r2SCAN on r2SCAN+rVV10 geometries gives a surface Mo atom (bonded to 10 Mo, and to O and C of the adsorbate; level with the adsorbate-free surface's top heavy atom; one of 4 alike) beside the adsorbed product of the step Ru(dmbd)(CO)3 → Ru(dmbd)(CO)2* + CO* (dmbd = 2,3-dimethylbutadiene) on pristine molybdenum (110) substrate (coverage 0.89 per nm²) (remark: the product may have lower forms) a Mo Bader charge (ground state) of 0.33 e, a QTAIM charge of Mo in the presence of the core hole, including the hole's charge of -0.13 e and a range of initial-state Mo 3d5/2 core-level shifts among like atoms (max − min) of 0.13 eV.